Computed values

monoclinic Cr1 F2 (P2₁/c, #14)
functional: LAK
magnetization M: 1.33 μB/atom